DFT results

crystal  space group  case  functional  result
TaN  P-62m, No. 189  diffusion of interstitial cadmium  r2SCAN  Q_Bader(Cd), lowest-energy state -0.50 e; m_Cd, lowest-energy state 0 μ_B; ΔV_rel (ground state) 23.4 Å^3; shortest Cd-N distance in the lowest-energy state 2.14 Å; shortest Cd-Ta distance in the lowest-energy state 2.41 Å
CoSi2  Fm-3m, No. 225  diffusion of interstitial cadmium  r2SCAN  Q_Bader(Cd), lowest-energy state -0.27 e; m_Cd, lowest-energy state 0 μ_B; ΔV_rel (ground state) 19.4 Å^3; shortest Cd-Si distance in the lowest-energy state 2.55 Å; shortest Cd-Co distance in the lowest-energy state 2.58 Å